Computed values

1. amorphous SiO2 with a methylated surface, used as a model of SiOCH, having 2.8 Si-CH3 and 1.4 OH per square nanometer, reaction imidazole → N2C3H3* + H* (by N-H scission, opening one of the surface's Si-O bonds), 1.45 nm² cell: ωB97M-V//r²SCAN+rVV10 (remark: r2SCAN+rVV10 missed its lab check on barriers; a lower path may exist; one patch of a glass that a learned potential made; the slab may have a lower form) activation barrier (from the adsorbed state) 2.62 eV, transition-state energy (relative to the separated reactants) 1.56 eV
2. H-passivated Si(100)-2×1 with each dimer atom bonded to one H, reaction Si-H* + Ru(EtCp)(dmpd) → Si-Ru(EtCp)* + Hdmpd (Ru(EtCp)(dmpd) = (2,4-dimethylpentadienyl)(ethylcyclopentadienyl)ruthenium), 1.18 nm² cell: optB88-vdW//r²SCAN+rVV10 (remark: r2SCAN+rVV10 missed its lab check on barriers; crowded by its periodic images) activation barrier (from the adsorbed state) 1.52 eV, transition-state energy (relative to the separated reactants) 0.65 eV
3. β-Si3N4(0001) with 6.0 OH and 6.0 NH per nm², reaction N-H* + Hf(NO3)4 → N-Hf(NO3)3* + HNO3, 1.50 nm² cell: ωB97M-V//r²SCAN+rVV10 (remark: r2SCAN+rVV10 missed its lab check on barriers; includes a surface proton's move; other bonds change too; the slab has a lower form) activation barrier (from the adsorbed state) 2.62 eV
4. hydrogen-passivated Ge(100)-2×1 surface with one hydrogen atom on each dimer atom, etch step (*Ge)2(*GeH)GeH + HF(g) + H2O(g) → (*Ge)2(*GeH)GeF + H2(g) + H2O(g) (HF replacing H, with H2O as the proton's relay), 1.28 nm² cell: r²SCAN+rVV10 (remark: this method missed its lab check on barriers) activation barrier (from the adsorbed state) 1.43 eV, transition-state energy (relative to the separated reactants) 0.59 eV, reverse barrier (from the adsorbed products) 1.47 eV
5. H-covered Si(001)-2×1, with its top layer of Ge, reaction H* + H* → H2(g) (recombinative desorption) with one atom from each of two neighbouring top atoms that aren't dimerised (GeH-H and GeH-H), 2.36 nm² cell: HSE06-D3(BJ)//r²SCAN+rVV10 with a CCSD(T) cluster correction (remark: r2SCAN+rVV10 missed its lab check on barriers; a lower path may exist) activation barrier 2.38 eV, reverse barrier (from the adsorbed products) 2.47 eV
6. clean (110) surface of Mo, reaction F* + SiF3* → SiF4 (ligand's removal by a reducing agent's fragment; following SiF4 → SiF3* + F*; the grafted Si is bonded to three Mo of the surface), 1.12 nm² cell: RPBE//r²SCAN+rVV10 (remark: not checked against measurements; a higher saddle may lie on the way) activation barrier 0.73 eV, reverse barrier (from the adsorbed products) 0.13 eV, overall barrier (largest rise from any state to a later one, desorption included) 0.73 eV
7. Si36F8O68 model of FSG (SiOF) containing 7 atom % F, reaction Si-O + NH3 → Si-NH2 + H-O of one molecule with one Si-O bond, at the bond with the lowest transition state found: r²SCAN on r²SCAN+rVV10 geometries (remark: barely checked against measurements; the glass is a bond-switching model; probably about 0.2 eV too low, to judge by coupled cluster on molecules; includes the molecule's move from another atom, where it may react more easily) activation barrier (from the molecule's lowest state beside the bond) 0.84 eV